Formula & System & Theory & Remark & Bader atomic charge of Cu [e] & Total Bader charge of the ligands [e] & Displacement of the Cu atom toward the vacuum [angstrom] & Shortest Cu-surface bond distance, d$_{min}$ [angstrom] & Number of surface atoms still bonded to the Cu atom \\
\hline
CuCl$_2$ surface with (001) orientation & top Cu atom (originally bonded to 4 Cl) carrying 2 PEt3, 1.67 nm² supercell & r2SCAN+rVV10 & a lower magnetic state may exist; a state may be metastable; a structure isn't fully relaxed; another spin state is close in energy; includes a change of distant moments; its electronic state is in doubt & 0.68 & 0.76 & 2.90 & 2.35 & 2 \\